Computed values

* Ru(0001) with 0.25 ML of O in hcp hollows, (2×2), band of the symmetric Ti-N stretch of N bonded to two C and Ti (one mode per cell) at the reacting site after the step Ti(NMe2)4 → Ti(NMe2)3* + NMe2*, supercell cross-section 1.0 nm²: rev-vdW-DF2 (remark: such values missed their lab check in r2SCAN+rVV10; the product may have lower forms) harmonic vibrational wavenumber ν̃ 538 cm^-1
* B1 magnesium oxide, interstitial O (Oᵢ), charge -2, Td symmetry, local vibrational mode: the only one, 3-fold degenerate: PBEsol at r2SCAN's lattice (remark: its lab check passed, but had no case like this) ω_harm 813 cm^-1
* chlorinated α-Al2O3(0001), with 5.1 terminal Cl and 5.1 bridging OH per nm², band of the bend of OH bonded to three Al (mixed with the antisymmetric Al-O stretch of OH bonded to three Al; the lower in wavenumber of 2 such; 7 modes per cell), 1.4 nm² cell: DFT-PBEsol (remark: such values missed their lab check in r2SCAN+rVV10; less sure, as it couples to atoms that were held) intensity-weighted mean harmonic frequency 671 cm^-1
* hexagonal germanium dioxide, Si-Si pair (Si_Ge–Si_Ge), charge 0, C1 symmetry, local vibrational mode: the 10th highest of 16, in a phonon gap: DFT-r2SCAN (remark: its lab check passed, but had no case like this) ω_harm 653 cm^-1, ω_harm (both defect Si atoms as ³⁰Si instead of ²⁸Si) 645 cm^-1
* α-cristobalite SiO2(101) with 4.9 single silanols per nm², band of the bend of OH bonded to Hf (mixed with the Hf-O stretch of OH bonded to Hf; torsion of OH bonded to Si; the lower in wavenumber of 2 such; one mode per cell) at the reacting site before the step O-HfCl(OH)2* + H2O → O-Hf(OH)3* + HCl (earlier: HfCl4 binds at O-H and loses Cl as HCl, then H2O replaces the grafted group's Cl with OH, releasing HCl (twice)), 1.6 nm² cell: DFT-PBEsol (remark: such values missed their lab check in r2SCAN+rVV10) harmonic vibrational wavenumber ν̃ 523 cm^-1
* (111)-oriented silicon with hydrogen surface termination outside the reaction site, band of the wag of SiH2 bonded to two Si (one mode per cell) at the reacting site after the step Si2H6(g) → Si2H5* + H* (at two neighbouring top atoms (bare Si and bare Si)), supercell cross-section 1.2 nm²: rev-vdW-DF2 (remark: the product may have lower forms) harmonic vibrational wavenumber ν̃ 682 cm^-1
* 3C-silicon carbide (F4̄3m), B-B pair (B_Si–B_Si), 3C polytype, charge -1, Cs symmetry, local vibrational mode: the 4th highest of 4, in a phonon gap: DFT-r2SCAN (remark: its lab check passed, but had no case like this) ω_harm 672 cm^-1, harmonic LVM frequency with the defect's B pair as ¹⁰B–¹⁰B instead of ¹¹B–¹¹B 679 cm^-1
* cubic yttrium oxide (Ia3̄), vacancy-N pair (Va_Y–N_O), charge +2, C1 symmetry, local vibrational mode: the highest of 3: PBEsol at r2SCAN's lattice (remark: its lab check passed, but had no case like this) ω_harm 1293 cm^-1